{"compound": "W2Co3Be", "space_group": "No. 63", "method": "r²SCAN", "largest local moment [Bohr magnetons]": 1.78, "saturation magnetization [T]": 0.93, "absolute value of the spin polarization at E_F [%]": 39, "energy advantage of parallel spin alignment over the best alternative arrangement [meV per magnetic atom]": 42.5}
{"compound": "elpasolite Cs2KCoF6", "method": "r2SCAN+rVV10", "heat of formation [eV per atom]": -2.84}
{"compound": "MnGeO3", "space_group": "No. 52", "method": "r2SCAN+U", "net magnetization [μ_B/atom]": 0.00}
{"compound": "ZnAl2O4 spinel", "space_group": "No. 227", "method": "HSE06", "calculated smallest valence-to-conduction band separation at the same k-point [eV]": 5.98, "mass per unit volume [g cm⁻³]": 4.62, "E_compound − E_competing phases [meV/atom]": -70, "expt.": "density = 4.58 g/cm³ (spinel)"}